Calculated properties

When the N_Si–Se_Si center in diamond cubic silicon (Fd-3m, cubic) (charge 0, spin 1/2, about C3v symmetry, nucleus: Si with 4 Si at 2.35 to 2.41 Å, 5.91 Å from the atom with the most spin, mean of 6 alike) is calculated with DD-PBE0 on HSE06 geometries (remark: the cell is far too small for this state; sensitive to the k-mesh; the isotropic part lacks core polarization), the isotropic ²⁹Si hyperfine coupling a is -14.4 MHz and the axial ²⁹Si hyperfine coupling b (A∥ = a + 2b) is -0.50 MHz.

We ran r2SCAN on HSE06 geometries on a F dopant on a C site complexed with a vanadium dopant on a Si site in 4H-silicon carbide (P63mc, hexagonal) (4H polytype, charge +3, spin 1/2, on the quasi-cubic site of C and the quasi-cubic site of Si, about C1 symmetry, nucleus: Si with 4 C at 1.85 to 1.94 Å and 1 V at 2.62 Å, 2.62 Å from the atom with the most spin) (remark: the isotropic part lacks core polarization) and found that its isotropic ²⁹Si hyperfine coupling a is -31.2 MHz and its axial ²⁹Si hyperfine coupling b (A∥ = a + 2b) is -1.32 MHz.

When the B_Si–Ti_Si center in beta-silicon nitride (P63/m, hexagonal) (charge 0, spin 1/2, about Cs symmetry, nucleus: Si with 4 N at 1.73 to 1.76 Å, 3.21 Å from the atom with the most spin, mean of 2 alike) is calculated with hybrid DFT (HSE06) (remark: the isotropic part lacks core polarization), the isotropic ²⁹Si hyperfine coupling a is 4.87 MHz and the axial ²⁹Si hyperfine coupling b (A∥ = a + 2b) is -0.56 MHz.

We ran DD-PBE0 on HSE06 geometries on a vacancy of Ge next to a vacancy of Si in zinc-blende SiGe (F-43m) (an ordered alloy, charge +1, spin 1/2, about Cs symmetry, nucleus: Si with 4 Ge at 2.40 Å, 11.8 Å from the atom with the most spin) (remark: rough, as it's sensitive to the k-mesh; the isotropic part lacks core polarization) and found that its isotropic ²⁹Si hyperfine coupling a is -11.0 MHz and its axial ²⁹Si hyperfine coupling b (A∥ = a + 2b) is -0.82 MHz.